PET-OMat-S (machine-learned potential) predicts that dihafnium nitride (Hf₂N) [P4₂/mnm] ((110) plane strained biaxially by -2.4%) has an energy relative to the unstrained cell of 22.14 meV/atom and a mean in-plane stress, positive in tension of -9.635 GPa.

DFT (PBEsol) gives hexagonal lanthanum oxysulfide ((112̄0) plane strained biaxially by +1.2%) an energy relative to the unstrained cell of 2.810 meV/atom and a mean in-plane stress, positive in tension of 2.046 GPa.

MACE-MPA-0 (machine-learned potential) predicts that GaAlPAs [Pmm2] ((001) plane strained biaxially by +0.5%) has an energy relative to the unstrained cell of 0.374 meV/atom and a mean in-plane stress, positive in tension of 0.539 GPa.

DFT-LDA gives rutile germanium dioxide ([100] axis strained uniaxially by +2%) an energy relative to the unstrained cell of 2.021 meV/atom and a uniaxial stress, positive in tension of 3.761 GPa.

SCAN predicts that wurtzite aluminum antimonide [P6₃mc] ([112̄0], [0001] shear strain component = +3%) has an energy relative to the unstrained cell of 2.141 meV/atom and a shear stress of 0.776 GPa.

MACE-MPA-0 (machine-learned potential) gives a 2D sheet of tungsten disulfide (WS₂) (biaxial in-plane strain ε = +0.75%) an energy relative to the unstrained cell of 1.695 meV/atom and a mean in-plane stress, positive in tension of 1.212 N/m.

DFT (PBE) predicts that tungsten trioxide (WO₃) [P1] (-2.25% biaxial strain in (001), no Poisson relaxation) has an energy relative to the unstrained cell of 11.01 meV/atom and a mean in-plane stress, positive in tension of -4.565 GPa.

rigid-ion Morse (force field) gives orthorhombic perovskite barium titanate ((001) plane strained biaxially by +3%) (remark: doubtful) an energy relative to the unstrained cell of 23.39 meV/atom and a mean in-plane stress, positive in tension of 9.290 GPa.

MACE-MPA-0 (machine-learned potential) gives Ag₅HgSbO₆ [P3̄1c] (-3.6% biaxial strain in (112̄0), no Poisson relaxation) an energy relative to the unstrained cell of 29.89 meV/atom and a mean in-plane stress, positive in tension of -9.521 GPa.

vdW-DF-cx gives AuCuSn₈ [C222] ([010] axis strained uniaxially by +1.6%) an energy relative to the unstrained cell of 0.691 meV/atom and a uniaxial stress, positive in tension of 0.561 GPa.

PET-OMat-S (machine-learned potential) predicts that CaHfNi₄Si₄ [C2/m] (uniaxial [100] strain of +2%, laterally clamped) has an energy relative to the unstrained cell of 4.063 meV/atom and a uniaxial stress, positive in tension of 4.442 GPa.

CHGNet 0.3.0 (machine-learned potential) predicts that Co₂GeSi [P2₁] ([100] axis strained uniaxially by +1.5%) has an energy relative to the unstrained cell of 0.549 meV/atom and a uniaxial stress, positive in tension of 0.897 GPa.

PET-OMat-S (machine-learned potential) predicts that TaNbO5 [P21/m] (+1.12% shear strain between [100] and [010]) has an energy relative to the unstrained cell of 0.304 meV/atom and a shear stress of 0.593 GPa.

r2SCAN meta-GGA gives β-yttrium disilicate [C2/m] ([001] axis strained uniaxially by +2%) an energy relative to the unstrained cell of 1.868 meV/atom and a uniaxial stress, positive in tension of 2.519 GPa.

DFT (PBEsol) predicts that Ge₂Sb₂Se₂Te₃ [Cm] ([100] axis strained uniaxially by +0.5%) has an energy relative to the unstrained cell of 0.106 meV/atom and a uniaxial stress, positive in tension of 0.262 GPa.

MACE-MPA-0 (machine-learned potential) gives Cr₃Ge [Pm3̄m] ((111) plane strained biaxially by -1.5%) an energy relative to the unstrained cell of 5.419 meV/atom and a mean in-plane stress, positive in tension of -4.876 GPa.

PBE+D3(BJ) gives GaNbS₄ [P2/m] (-1.5% biaxial strain in (100), no Poisson relaxation) an energy relative to the unstrained cell of 5.243 meV/atom and a mean in-plane stress, positive in tension of -2.615 GPa.

PET-OMat-S (machine-learned potential) predicts that MgCd₃Zn₂S₆ [P3m1] ([11̄00] axis strained uniaxially by -0.75%) has an energy relative to the unstrained cell of 0.226 meV/atom and a uniaxial stress, positive in tension of -0.419 GPa.

SevenNet-0 (machine-learned potential) predicts that bismuth tungstate (Bi₂WO₆) [Aea2] (uniaxial [001] strain of +1.6%, laterally clamped) has an energy relative to the unstrained cell of 1.412 meV/atom and a uniaxial stress, positive in tension of 1.897 GPa.

DFT (PBEsol) gives a 2D sheet of W₂S₃Se (biaxial in-plane strain ε = +1.5%) an energy relative to the unstrained cell of 6.645 meV/atom and a mean in-plane stress, positive in tension of 2.505 N/m.

PET-OMAD-S (machine-learned potential) gives ScTi₃N₄ [Pm3̄m] (+2% biaxial strain in (001), no Poisson relaxation) an energy relative to the unstrained cell of 13.44 meV/atom and a mean in-plane stress, positive in tension of 10.60 GPa.

PET-OMAD-S (machine-learned potential) predicts that InGa₂SbBi₂ [P3m1] ((0001) plane strained biaxially by +1.5%) has an energy relative to the unstrained cell of 3.580 meV/atom and a mean in-plane stress, positive in tension of 1.154 GPa.

rigid-ion Morse (force field) predicts that spinel cobalt orthosilicate ((001) plane strained biaxially by +1%) has an energy relative to the unstrained cell of 1.684 meV/atom and a mean in-plane stress, positive in tension of 2.724 GPa.

DFT (PBEsol) predicts that a sheet of MoSe2 (+2% uniaxial strain in its plane, at right angles to a shortest lattice vector, other dimensions held) has an energy relative to the unstrained cell of 4.058 meV/atom and a uniaxial stress, positive in tension of 2.223 N/m.

PBE+D3(BJ) predicts that Zn₂NCl [P3m1] ((0001) plane strained biaxially by -1%) has an energy relative to the unstrained cell of 2.129 meV/atom and a mean in-plane stress, positive in tension of -2.023 GPa.

MACE-MPA-0 (machine-learned potential) gives EuSnN₂ [P3m1] ((0001) plane strained biaxially by -0.8%) an energy relative to the unstrained cell of 0.139 meV/atom and a mean in-plane stress, positive in tension of -0.164 GPa.

DFT (PBEsol) gives FeSi-type RuGe ([110] axis strained uniaxially by -1%) an energy relative to the unstrained cell of 1.150 meV/atom and a uniaxial stress, positive in tension of -2.492 GPa.

DFT (PBE) gives Al₃BSb₄ [P4̄3m] ([001] axis strained uniaxially by -1%) an energy relative to the unstrained cell of 0.524 meV/atom and a uniaxial stress, positive in tension of -0.604 GPa.

EDIP (force field) predicts that 27R-SiC [R3m] (+2.4% biaxial strain in the (0001) plane) has an energy relative to the unstrained cell of 18.31 meV/atom and a mean in-plane stress, positive in tension of 11.44 GPa.

PET-OMat-S (machine-learned potential) gives 4H-copper ([112̄0] axis strained uniaxially by +1.5%) an energy relative to the unstrained cell of 1.019 meV/atom and a uniaxial stress, positive in tension of 1.751 GPa.

PET-OMAD-S (machine-learned potential) gives Sc₃RuIr₂P₃ [Amm2] ((010) plane strained biaxially by +2%) an energy relative to the unstrained cell of 11.90 meV/atom and a mean in-plane stress, positive in tension of 6.291 GPa.

SevenNet-0 (machine-learned potential) predicts that a 2D sheet of MoReSe₄ (biaxial in-plane strain ε = +1%) has an energy relative to the unstrained cell of 1.943 meV/atom and a mean in-plane stress, positive in tension of 0.938 N/m.